Computed values

the (111) CuC₂H₆SeCl surface [P2₁/c, #14] was studied in r²SCAN+rVV10, where its E_surf equals 0.21 J/m^2.
the (021) Ba₃Al₆Si₂O₁₆ surface [C2, #5] was studied in r²SCAN, where its E_surf equals 1.38 J/m^2.